Compound, Space group, System, Theory, Remark, E − EFM (reference started ferromagnetic) [meV per Fe atom]
Ta2WFe, "P4/mmm, tetragonal", no spin, HISS, doubtful: it includes the strain energy of another functional's geometry, 425.5